Calculated properties

α-quartz silicon(IV) oxide, B interstitial, spin magnetic moments of 0 and 1 μB in charge states +1 and 0, respectively, metastable in charge state 0 / DD-r2SCAN (remark: one charge is never the lowest (negative U)) / ε(+/0) − Ev: 8.46 eV / Ec − ε(+/0): 2.12 eV
tetragonal (P42/nmc) Hf0.5Zr0.5O2 with Sn on 6.25% of the cation sites, clamped to the polar phase's (111) plane at +2% biaxial strain, in its own lowest orientation, one quasi-random Hf15Zr15Sn2O64 cell / PBEsol (remark: not checked against measurements; the tetragonal cell is distorted, and is tetragonal only on average) / shortest edge length of the pseudo-cubic unit cell: 5.084 Å / bpc (apc ≤ bpc ≤ cpc): 5.096 Å / longest edge of the pseudocubic cell: 5.229 Å
the gas-phase silylation CuI + Si2Cl6 → Cu(SiCl3) + SiCl3I / r2SCAN-D4//ωB97X-D3(BJ) (remark: not checked against measurements) / enthalpy change from reactants to products at 298 K: 13.2 kJ/mol
zinc monoselenide (ZnSe), Nb dopant on a Zn site / HSE06 (remark: less sure for a partly filled d or f shell; a charge may not be stable; the host's gap may be too narrow) / ε(3+/2+) − Ev: 0.03 eV / Ec − ε(3+/2+): 2.39 eV
Y at the Σ7 (321)[-111] symmetric tilt grain boundary in bcc Mo, one solute atom per 0.93 nm² / r2SCAN (remark: only its sign was checked against measurements) / Rice-Wang change in work of separation per solute atom, solute at its most stable site on either fracture surface (negative if embrittling): -1.32 eV / work of separation with solute minus that without, per area (solute at the most stable site of either fracture surface): -0.23 J/m²
cubic boron nitride (BN) (F-43m, No. 216), C dopant on a B site adjacent to a Mg dopant on a B site, charge -2, C1 symmetry, local vibrational mode: the only one / HSE06 at r2SCAN's lattice (remark: may lie within the host's longitudinal optical band) / harmonic wavenumber: 1377 1/cm
zinc monoxide (ZnO), Ag dopant on a Zn site adjacent to a missing Zn atom, minimum-energy configuration at every charge state / HSE06 (remark: not checked against measurements) / relaxation volume for q = -2, EF at the VBM: 6.8 Å^3 / V_rel (q = -2, EF = CBM): 1.6 Å^3 / change in formation energy per unit tensile biaxial strain in the (001) plane for charge state -2 with the Fermi level at the valence band maximum: -72 meV/% / minimum ∂E_form/∂ε over orientations, uniaxial tension along [100] with lateral relaxation, charge state -2, Fermi level at Ev: -24 meV/% / formation energy change per unit tensile strain under [100] uniaxial stress, highest value over orientations, q = -2, EF at the valence band maximum: -18 meV/%
tetragonal Al₃Hf (I4/mmm, No. 139), self-supporting film (orientation (101), thickness 1.88 nm), D0₂₂ phase, N = 21 layers, Al-terminated both sides, cut at 0.90 Å above the next Al layer, 300 K, j ∥ [010] / PBEsol on rescaled r2SCAN geometries (remark: not checked against measurements; partly reconstructed from the ideal cut) / G_ball/W: 9.68 G₀/nm / ballistic conductance normalised to cross-sectional area: 0.399 ×10¹⁵ S/m² / specific ballistic conductance (G/A) divided by its bulk value: 0.766 / conductivity relative to bulk at the same constant relaxation time: 0.644
the aqueous cleavage of the Si-O bond of Si(OSiH3)(OH)F-OSiH3 (a cluster model of SiO2) by HF2⁻ with NH4⁺, 3 further explicit waters, etchant at 1 mol/L, its parts already together, associative path / ωB97M-V/C-PCM//B3LYP-D4 (remark: this method missed its lab check; in ωB97M-V/SMD it lies below a neighboring minimum, so is no barrier from that side; the vibrations don't confirm a saddle) / relative Gibbs energy of TS2 (hydrogen transfer, 25 °C, separated reactants as zero): 29.8 kJ/mol
CuAu-I ordered In₀.₅Ga₀.₅As (P-4m2, No. 115), Be dopant on a Ga site adjacent to a missing As atom, atomically ordered alloy, global-minimum geometry for each charge state q / HSE06 (remark: not checked against measurements) / hydrostatic strain-induced shift in formation energy for charge state q = 0 at ΔV/V = -1.5%: -139 meV / hydrostatic strain-induced shift in formation energy for charge state q = 0 at ΔV/V = +1.5%: 121 meV / strain-induced shift in formation energy under -2% in-plane biaxial strain on (001), charge state q = 0: -288 meV / strain-induced shift in formation energy under +2% in-plane biaxial strain on (001), charge state q = 0: 217 meV / ΔE_form (-1% strain, uniaxial stress ∥ [100] of tetragonal cell, q = 0, most stable orientation): -144 meV / ΔE_form (+1% strain, uniaxial stress ∥ [100] of tetragonal cell, q = 0, most stable orientation): -24 meV
the reaction Ni(iPr-amd)2(g) + 1/2 [Al(N(CH3)2)3]2(g) → NiAl(s) + 2 CH3CH(CH3)NC(CH3)NC(CH3)CH3(g) + 3/2 HN(CH3)2(g) + 3/2 CH3NCH2(g) + H2(g), iPr-amd: N,N'-diisopropylacetamidinate / optB88-vdW//rev-vdW-DF2 (remark: this method missed its lab check, putting depositions too far uphill) / electronic reaction energy ΔEr: 3.35 eV / Gibbs reaction energy at 200 °C, all gases at 1 bar each: -0.89 eV / Gibbs reaction energy at 300 °C, all gases at 1 bar each: -1.67 eV / Gibbs reaction energy at 400 °C, all gases at 1 bar each: -2.44 eV
tetragonal (P42/nmc) Hf₀.₅Zr₀.₅O₂:Sc,F with Sc at a cation-site fraction of 3.12% and F at an anion-site fraction of 1.56%, relaxed lattice parameters and positions (zero stress), one Zr₁₆Hf₁₅ScO₆₃F SQS, no configurational averaging / HSE06 (remark: not checked against measurements) / average ion-clamped dielectric constant ε∞: 4.56